Simulation summary

amorphous ternary oxide containing indium and gallium in a mole ratio of 1 to 5, Ga atom (bonded to 5 O; 2.63 Å from the defect) at an O vacancy holding one H (charge -1; as H on metal; the missing O was bonded to 1 In and 2 Ga; nearest metals Ga at 1.6 Å, In at 1.7 Å, Ga at 2.2 Å, Ga at 3.3 Å and In at 3.4 Å) by HSE06 on r2SCAN geometries (remark: such values missed their lab check; a learned potential made the glass; metals trap two of the electrons, and in HSE06 such forms are almost never as stable as charge +1; includes a lasting rearrangement of the glass) → quadrupole coupling C_Q of ⁷¹Ga 16.1 MHz